tetragonal (P4mm) PbTiO3(001) sandwiched between SrO-terminated SrRuO3(001) electrodes under short-circuit conditions, 17 cation planes thick, ending in TiO2, cubic perovskite SrRuO3 strained to fit the film, abrupt single-domain model, with Sn in place of all the outermost cations at its top interface, polarized away from the top interface by r2SCAN+rVV10 (remark: not checked against measurements; sensitive to spin; carriers spilled into the film in r2SCAN+rVV10, so barriers and fields reflect a pinned band edge, not the interface; sensitive to spin in the reference capacitor; carriers spilled into the film in r2SCAN+rVV10, so barriers and fields reflect a pinned band edge, not the interface in the reference capacitor) => ΔΦBn (top interface, vs. stoichiometric interface) -0.20 eV